DFT results

ZrO2 in the amorphous state, reaction Zr-O + H2O → Zr-OH + H-O of one molecule with one Zr-O bond, molecule adsorbed but not yet reacted at one 2.02 Å bond chosen as representative, with 7 O around the target Zr and 3 Zr around the leaving O, at 107° and 145° to the bond | r²SCAN+rVV10 (remark: a learned potential made the glass; other bonds change too) | distance from the attacked Zr to the leaving O: 2.09 Å | distance from the attacked Zr to the molecule's O: 3.14 Å | distance from the molecule's O to the transferred H: 1.01 Å | distance from the leaving O to the transferred H: 1.52 Å